DFT results

Formula & Case & Method & Remark & Core-level Ga 2p binding-energy shift (relative to its element's mean in the defect-free film) [eV] \\
\hline
amorphous InGaZnO4 & Ga atom (neighbours O at 1.91, 1.93, 2.05, 2.07 and 2.13 Å; H at 1.62 Å; nearest metal In at 2.97 Å; 1.62 Å from the defect) at an O vacancy holding one H (charge -1; as H on metal; the missing O was bonded to 3 In and 1 Ga; nearest metals In at 1.6 Å, In at 1.8 Å, In at 2.2 Å, Zn at 3.5 Å and Ga at 3.6 Å) & LAK ΔSCF on r²SCAN geometries & not checked against measurements; a learned potential made the glass; metals trap two of the electrons, and in HSE06 such forms are almost never as stable as charge +1; without the cell's charged background, about 0.2 eV higher per unit of positive charge & -0.40 \\